Calculated properties

At the r2SCAN+rVV10 level, Al1 Ga2 In1 N8 Sc4 [Cm] (remark: doubtful: it includes the strain energy of another functional's geometry) shows an alloy formation enthalpy from the Cm parent compounds Sc₄In₃AlN₈ and Sc₄Ga₃AlN₈ of 5.959 meV atom⁻¹.